Simulation summary

PBE+D3(BJ) predicts that HfSnS4 (space group #164) (under an applied pressure of 2 GPa) has a lattice constant a of 3.602 Å, a lattice constant c of 11.18 Å, a density of 5.626 g/cm³, a mean distance to the nearest neighbour of 2.545 Å, a shortest distance from Hf to its first shell of neighbours of 2.532 Å and a longest distance from Hf to its first shell of neighbours of 2.532 Å.

PBE predicts that HfZr2VN4 (space group #25) (alternating spin-up and spin-down (100) planes) has a lattice constant a of 3.182 Å, a lattice constant b of 4.523 Å, a lattice constant c of 6.325 Å, a density of 8.535 g/cm³ and a mean distance to the nearest neighbour of 2.213 Å.

PBE+U gives Sr4Co3ReO12 (space group #123) a lattice constant a of 5.560 Å and a lattice constant c of 7.955 Å.

PBEsol predicts that Cu2CdSnO4 (space group #164) has a lattice constant a of 3.411 Å, a lattice constant c of 11.49 Å, a density of 6.056 g/cm³, a mean distance to the nearest neighbour of 1.900 Å, a shortest distance from Cu to its first shell of neighbours of 1.753 Å and a longest distance from Cu to its first shell of neighbours of 1.851 Å.

PBE gives AlSn (space group #187) ([0001] axis strained uniaxially by -4.5%) a lattice constant a of 4.319 Å, a lattice constant c of 3.074 Å, a density of 4.872 g/cm³, a mean distance to the nearest neighbour of 2.929 Å, a shortest distance from Al to its first shell of neighbours of 2.929 Å and a longest distance from Al to its first shell of neighbours of 3.074 Å.

rev-vdW-DF2 gives HfMoPb2S4 (space group P-6m2) (+4.5% uniaxial strain along [1-100]) a lattice constant a of 3.489 Å, a lattice constant c of 17.94 Å, a density of 7.374 g/cm³, a mean distance to the nearest neighbour of 2.571 Å, a shortest distance from Hf to its first shell of neighbours of 2.536 Å and a longest distance from Hf to its first shell of neighbours of 2.559 Å.

PBE predicts that Pb2AlTaO6 (space group #123) has a lattice constant a of 3.986 Å, a lattice constant c of 7.907 Å, a density of 9.492 g/cm³, a mean distance to the nearest neighbour of 2.107 Å, a shortest distance from Pb to its first shell of neighbours of 2.625 Å and a longest distance from Pb to its first shell of neighbours of 3.002 Å.

PBE predicts that CdMn2ZnTe4 (space group Pm) has a lattice constant a of 7.778 Å, a lattice constant b of 4.514 Å, a lattice constant c of 7.847 Å, a density of 5.110 g/cm³, a mean distance to the nearest neighbour of 2.731 Å and a β of the conventional cell of 109.7 °.

PBEsol gives Pt2NiAg2Cu7 (space group #47) (under an applied pressure of 4 GPa) a lattice constant a of 3.586 Å, a lattice constant b of 3.769 Å, a lattice constant c of 11.13 Å, a density of 12.25 g/cm³, a mean distance to the nearest neighbour of 2.542 Å and a shortest distance from Ag to its first shell of neighbours of 2.557 Å.

PBEsol gives KCeHf2O6 (space group #38) (under an applied pressure of 15 GPa) a lattice constant a of 8.045 Å, a lattice constant b of 5.585 Å, a lattice constant c of 5.585 Å, a density of 8.368 g/cm³, a mean distance to the nearest neighbour of 2.140 Å and a mean distance from the Ce site to its 5 nearest neighbours of 2.624 Å.

PBEsol predicts that a 2D sheet of molybdenum diselenide has a lattice constant a of 3.270 Å, a mean distance to the nearest neighbour of 2.517 Å and a height between the outermost atoms of 3.329 Å.

PBE gives ordered NiSe0.25Te0.75 (space group #187) a lattice constant a of 3.952 Å, a lattice constant c of 10.49 Å, a density of 8.151 g/cm³ and a mean distance to the nearest neighbour of 2.604 Å.

PBEsol gives Cu4OS (space group P-43m) (+1% uniaxial strain along [111]) a lattice constant a of 4.540 Å, a density of 5.363 g/cm³, a mean distance to the nearest neighbour of 1.880 Å, a shortest distance from S to its first shell of neighbours of 2.096 Å, a longest distance from S to its first shell of neighbours of 2.096 Å and a mean transverse strain of -0.513 %.

PBE+U gives Ca2Fe2PbO7 (space group #36) a lattice constant a of 19.66 Å, a lattice constant b of 5.422 Å and a lattice constant c of 5.618 Å.

PBEsol gives ordered AlAs0.125P0.375Sb0.5 (space group #160) (under an applied pressure of 1.5 GPa) a lattice constant a of 8.190 Å, a lattice constant c of 20.18 Å, a density of 3.700 g/cm³, a mean distance to the nearest neighbour of 2.444 Å, a shortest distance from P to its first shell of neighbours of 2.365 Å and a longest distance from P to its first shell of neighbours of 2.457 Å.

PBE predicts that Sr2CP2Cl2 (space group #12) (biaxially strained by -2% in the (001) plane) has a lattice constant a of 8.584 Å, a lattice constant b of 5.117 Å, a lattice constant c of 8.975 Å, a density of 2.794 g/cm³, a mean distance to the nearest neighbour of 2.391 Å and a shortest distance from P to its first shell of neighbours of 1.643 Å.